First-principles data

## Zn substituting for one W atom at a depth of 1.5 Å in W(100)
BEEF-vdW on rescaled rev-vdW-DF2 geometries results
remark: the same calculation in rev-vdW-DF2 missed its lab check on pure metals
energy to replace one tungsten atom with zinc using the elemental solids as reservoirs: 1.33 eV
energy of the impurity at this site relative to the same kind of site 4.6 Å deep (negative means more stable here): -0.16 eV

## B on Ta's site in amorphous Ta4N5, mean over sites
PBEsol on r2SCAN geometries results
remark: not checked against measurements; a learned potential made the glass
formation energy of the substitutional atom, bulk B and Ta references: 1.51 eV